Computed values

Calculations on the reaction [C4H7O2]* + Hf(NMe2)4 → NMe2* + [C4H7O2]Hf(NMe2)3 (Hf(NMe2)4 = tetrakis(dimethylamido)hafnium) at a full inhibitor layer of butanoic acid (bound by nPrCOOH + OH* → C4H7O2* + H2O; 3.4 per nm²), less one molecule per cell, on a-SiO<sub>2</sub> (4.1 OH/nm²) (1.45 nm² surface unit cell, gas-phase pressure of 10 Pa) with transition-state theory on rev-vdW-DF2//r²SCAN+rVV10 (remark: not checked against measurements; a higher saddle may lie on the way; an unconfirmed saddle; one patch of a glass that a learned potential made; the by-product is still bonded; the slab has a lower form; with estimated vibrations) yield a log10 of the net rate per site in s⁻¹, ignoring competing reactions (150 °C) of -11.6, a log10 of the net rate per site in s⁻¹, ignoring competing reactions (250 °C) of -10.4 and a log10 of the net rate per site in s⁻¹, ignoring competing reactions (350 °C) of -9.6.
Calculations on the reaction TaCl5 → TaCl4* + Cl* at a full inhibitor layer of (dimethylamino)trimethylsilane (bound by SiMe3(NMe2) → SiC5H14N* + ½ H2; 2.0 per nm²) on bare W(110) slab (1.48 nm² surface unit cell, gas-phase pressure of 10 Pa) with transition-state theory on optB88-vdW//r²SCAN+rVV10 (remark: not checked against measurements; from a constrained structure, not a true saddle; the inhibitors move aside, over an unknown barrier; the top may be a constrained point on the way into the layer; with estimated vibrations) yield a log10 of the net rate per site in s⁻¹, ignoring competing reactions (250 °C) of 3.4, a log10 of the net rate per site in s⁻¹, ignoring competing reactions (400 °C) of 2.5 and a log10 of the net rate per site in s⁻¹, ignoring competing reactions (550 °C) of 2.0.
With transition-state theory on optB88-vdW//r²SCAN+rVV10, we obtain for the reaction HfCp2Cl2 → Hf(C5H5)2Cl* + Cl* (HfCp2Cl2 = dichlorobis(cyclopentadienyl)hafnium) at a full inhibitor layer of bis(dimethylamino)dimethylsilane (bound by SiMe2(NMe2)2 → SiC6H17N2* + ½ H2; 1.9 per nm²) on bare Ru(0001) slab (1.57 nm² surface unit cell, gas-phase pressure of 10 Pa) (remark: not checked against measurements; a product has no bond to the surface, and might desorb; an unconfirmed saddle; its electronic state is in doubt; the inhibitors move aside, over an unknown barrier; the product can fall back, so it assumes a further step that takes 1 s; with estimated vibrations) a log10 of the net rate per site in s⁻¹, ignoring competing reactions (150 °C) of -18.1, a log10 of the net rate per site in s⁻¹, ignoring competing reactions (250 °C) of -17.4 and a log10 of the net rate per site in s⁻¹, ignoring competing reactions (350 °C) of -16.9.
Calculations on the reaction Hf(NEtMe)4 → HfC12H32N4(H)* (in which the surface's O-H bond parts, with what it took from the surface in brackets; Hf(NEtMe)4 = tetrakis(ethylmethylamido)hafnium) at a full inhibitor layer of acetic acid (bound by AcOH + OH* → C2H3O2* + H2O; 6.7 per nm²), less one molecule per cell, on a-HfO<sub>2</sub> (6.7 OH/nm²) (1.19 nm² surface unit cell, gas-phase pressure of 10 Pa) with transition-state theory on ωB97M-V//r²SCAN+rVV10 (remark: not checked against measurements; crowded by its periodic images; one patch of a glass that a learned potential made; the product can fall back, so it assumes a further step that takes 1 s; with estimated vibrations) yield a log10 of the net rate per site in s⁻¹, ignoring competing reactions (150 °C) of -3.0, a log10 of the net rate per site in s⁻¹, ignoring competing reactions (250 °C) of -3.7 and a log10 of the net rate per site in s⁻¹, ignoring competing reactions (350 °C) of -5.2.
With transition-state theory on optB88-vdW//r²SCAN+rVV10, we obtain for the reaction N-H* + WCl5 → N-WCl4* + HCl at a full inhibitor layer of acetylacetone (enol) (bound by Hacac + NH2* → C5H7O2* + NH3; 3.4 per nm²), less one molecule per cell, on amorphous Si3N4 with 4.3 NH2 and 4.3 NH per nm² (1.16 nm² cell, gas at 10 Pa) (remark: not checked against measurements; from a constrained structure, not a true saddle; its edge-sharing tetrahedra may be unusually reactive; one patch of a glass that a learned potential made; the slab has a lower form; the true top may be higher; with estimated vibrations) a log10 of the net rate per site in s⁻¹, ignoring competing reactions (250 °C) of -6.8, a log10 of the net rate per site in s⁻¹, ignoring competing reactions (400 °C) of -3.2 and a log10 of the net rate per site in s⁻¹, ignoring competing reactions (550 °C) of -2.9.
Calculations on the reaction Hf(NMe2)4 → Hf(NMe2)3* + NMe2* (Hf(NMe2)4 = tetrakis(dimethylamido)hafnium) at a full inhibitor layer of 3-hexyne (bound by hexyne → C6H9* + ½ H2; 3.3 per nm²) on bare Mo(110) slab (1.54 nm² surface unit cell, gas-phase pressure of 10 Pa) with transition-state theory on optB88-vdW//r²SCAN+rVV10 (remark: not checked against measurements; a structure isn't fully relaxed; from a constrained structure, not a true saddle; the final products' energy is unknown; with estimated vibrations) yield a log10 of the net rate per site in s⁻¹, ignoring competing reactions (150 °C) of -36.6, a log10 of the net rate per site in s⁻¹, ignoring competing reactions (250 °C) of -30.8 and a log10 of the net rate per site in s⁻¹, ignoring competing reactions (350 °C) of -26.9.
Calculations on the reaction MoCl5 → MoCl4* + Cl* at a full inhibitor layer of acetylacetone (enol) (bound by Hacac → C5H7O2* + ½ H2; 3.4 per nm²), less one molecule per cell, on bare TiN(100) (1.78 nm² cell, gas at 10 Pa) with transition-state theory on r²SCAN+rVV10 (remark: not checked against measurements; an unconfirmed saddle; with estimated vibrations) yield a log10 of the net rate per site in s⁻¹, ignoring competing reactions (250 °C) of 4.1, a log10 of the net rate per site in s⁻¹, ignoring competing reactions (400 °C) of 4.1 and a log10 of the net rate per site in s⁻¹, ignoring competing reactions (550 °C) of 4.0.
With transition-state theory on optB88-vdW//r²SCAN+rVV10, we obtain for the reaction O-H* + Ru(tmm)(CO)3 → O-Ru(CO)3(tmm·H)* (Ru(tmm)(CO)3 = tricarbonyl(trimethylenemethane)ruthenium) on a-TiO<sub>2</sub> (4.1 OH/nm²) (1.46 nm² surface unit cell, gas-phase pressure of 10 Pa) (remark: r2SCAN+rVV10 missed its lab check on sticking probabilities; one patch of a glass that a learned potential made; the product can fall back, so it assumes a further step that takes 1 s) a log10 of the net rate per site in s⁻¹, ignoring competing reactions (150 °C) of -2.6, a log10 of the net rate per site in s⁻¹, ignoring competing reactions (250 °C) of -2.5, a log10 of the net rate per site in s⁻¹, ignoring competing reactions (350 °C) of -4.1 and a log10 of the net rate per site in s⁻¹, ignoring competing reactions (450 °C) of -5.4.